Computed values

When dissolved Ir in tungsten carbide WC (P-6m2) (element-rich limits at μi = μi(pure element) or where a vacancy formation energy reaches zero, other compounds neglected) is calculated with RPBE on r²SCAN geometries (remark: not checked against measurements), the activation energy for interstitial diffusion at equilibrium under W-rich conditions, referenced to the most stable site is 10.14 eV and the activation energy for interstitial diffusion at equilibrium under C-rich conditions, referenced to the most stable site is 10.55 eV.
When the reaction Ru(CH2CHCHCH2)(PhEt)* → Ru(PhEt)* + CH2CHCHCH2* on Ru(0001) precovered with 3.8 NH per nm² (1.59 nm² cell, PhEt: ethylbenzene) is calculated with harmonic transition-state theory on rev-vdW-DF2 (remark: this method missed its lab check on clean surfaces' barriers; the barrier may be far too high, as the path may not begin at the reactant's lowest pose; DFT didn't follow the whole path; may be too fast, as any rise to the separated fragments isn't counted), the log₁₀ of the reaction probability per gas-surface collision at 300 °C, without blocking by the layer is 0.0.
We ran r²SCAN+rVV10 on a cell of 16 MgO formula units in the NaCl structure with 4 Zn substituting for Mg (one quasi-random cell, stress-free, space group Fmm2, pseudocubic axes a ≤ b ≤ c) (remark: this method missed its lab check) and found that its soft TO mode frequency for E ∥ a is 375 cm⁻¹, its soft phonon frequency for polarization along b is 395 cm⁻¹, its soft-mode wavenumber along c is 395 cm⁻¹, its a-axis soft-mode contribution normalized to the a-axis ionic dielectric constant is 0.12, its proportion of the ionic dielectric response along b arising from the soft phonon is 0.28 and its proportion of the ionic dielectric response along c arising from the soft phonon is 0.28.
When a vacancy on the oxygen sublattice neighboring a scandium-on-hafnium substitution in ordered Hf0.5Zr0.5O2 (Pc) (O site, 2 Hf + 2 Zr neighbours at a mean 2.19 Å, net moment 1 μB at charge -2 and 0 μB at charge -3, metastable form at charge -3) is calculated with HISS (remark: the pair isn't bound at some charges), the configuration-coordinate difference ΔQ between the q = -2 and q = -3 equilibrium geometries is 1.84 amu^½ Å and the largest shift in atomic position between the relaxed -2 and -3 charge states is 0.10 Å.